{"compound": "tantalum(V) oxide", "space_group": "#65", "system": "under uniaxial strain of +3% in the [001] direction", "method": "GGA-PBE", "stress along the uniaxial loading direction (positive for tension) [GPa]": 18.02}
{"compound": "tetragonal dimanganese antimonide", "space_group": "#129", "observed": "saturation moment per atom 0.624 μB (Cu2Sb (C38) type, extrapolated to 0 K, magnetization)", "method": "rVV10", "magnetic moment per atom [μB/atom]": 0.00}